Computed values

r2SCAN predicts that La2Au12Al7 (space group P-6) has a calculated band gap with spin-orbit coupling of 0.00 eV.

r2SCAN+rVV10 gives monoclinic YSbAs2 (space group Pm, no. 6) a calculated band gap with spin-orbit coupling of 0.00 eV.

r2SCAN predicts that trigonal BaLaMg2Sn2 (space group P-3m1, no. 164) has a calculated band gap with spin-orbit coupling of 0.00 eV.

r2SCAN+rVV10 gives rhombohedral Cs4La3PuTe8 (space group R-3m, no. 166) a calculated band gap with spin-orbit coupling of 0.79 eV.